Calculated properties

Task: estimate the transition-state theory on rev-vdW-DF2 result for a single N adatom on bare α-quartz SiO2(0001), closed by siloxane bridges (remark: the same calculation in r2SCAN+rVV10 missed its lab check on barriers; the adatom is metastable, as it's lower once it enters or rearranges the surface; the prefactor is assumed, and may be tenfold off; only a scale, as the barrier is under 3 kT).
Answer: adatom hop rate per path along the second-easiest diffusion direction at 25 °C 3.3e+12 s⁻¹, adatom hop rate per path along the second-easiest diffusion direction at 100 °C 4.7e+12 s⁻¹, adatom hop rate per path along the second-easiest diffusion direction at 250 °C 7.6e+12 s⁻¹ and adatom hop rate per path along the second-easiest diffusion direction at 400 °C 1.1e+13 s⁻¹

Task: estimate the transition-state theory on rev-vdW-DF2 result for a single Pt adatom on clean RuO<sub>2</sub>(110) (remark: the same calculation in r2SCAN+rVV10 missed its lab check on barriers; the search for paths was incomplete; a saddle lies slightly off the traced path).
Answer: adatom hop rate per path along the second-easiest diffusion direction at 25 °C 0.0018 s⁻¹, adatom hop rate per path along the second-easiest diffusion direction at 100 °C 2.0 s⁻¹, adatom hop rate per path along the second-easiest diffusion direction at 250 °C 5900 s⁻¹ and adatom hop rate per path along the second-easiest diffusion direction at 400 °C 500000 s⁻¹

Q: What does transition-state theory on rev-vdW-DF2 with r²SCAN+rVV10's prefactor give for a single Zn adatom on Si(100)-(2×1), with one H on each dimer atom (remark: the same calculation in r2SCAN+rVV10 missed its lab check on barriers; the prefactor is assumed, and may be tenfold off; only a scale, as the barrier is under 3 kT)?
A: The adatom hop rate per path along the second-easiest diffusion direction at 25 °C is 5.8e+11 s⁻¹, the adatom hop rate per path along the second-easiest diffusion direction at 100 °C is 1e+12 s⁻¹, the adatom hop rate per path along the second-easiest diffusion direction at 250 °C is 1.9e+12 s⁻¹ and the adatom hop rate per path along the second-easiest diffusion direction at 400 °C is 2.8e+12 s⁻¹.

Task: estimate the transition-state theory on PBEsol with r²SCAN+rVV10's prefactor result for Sn single adatom on wurtzite-structure ZnO (10-10), no adsorbates (remark: the same calculation in r2SCAN+rVV10 missed its lab check on barriers; the adatom is metastable, as it's lower once it enters or rearranges the surface; assumes that the spin changes freely along the path).
Answer: adatom hop rate per path along the second-easiest diffusion direction at 25 °C 1.4e-12 s⁻¹, adatom hop rate per path along the second-easiest diffusion direction at 100 °C 1.5e-07 s⁻¹, adatom hop rate per path along the second-easiest diffusion direction at 250 °C 0.076 s⁻¹ and adatom hop rate per path along the second-easiest diffusion direction at 400 °C 110 s⁻¹